Computed values

Calculations on the initial uptake of bis(ethylcyclopentadienyl)ruthenium after the inhibitor 1-hexyne (100 Pa; a layer with a one-molecule gap in each cell wherever it stays) on bare Ru(0001) versus methylated amorphous SiO2 (a model of SiOCH), with 2.8 Si-CH3 and 1.4 OH per nm² (precursor at 10 Pa) with transition-state theory on optB88-vdW//r2SCAN+rVV10 (no better than guessing on published processes) (remark: r2SCAN+rVV10 missed its lab check on sticking probabilities; first steps on ideal surfaces, not a film's selectivity; one patch of a glass that a learned potential made; the slab may have a lower form; this approach missed its lab check on selectivity; uptake on Ru(0001) is rough; uptake on SiOCH may be too high) yield a log10 of the uptake rate on Ru(0001) over that on SiOCH (250 °C) of -8.3 and a log10 of the uptake rate on Ru(0001) over that on SiOCH (350 °C) of -7.9.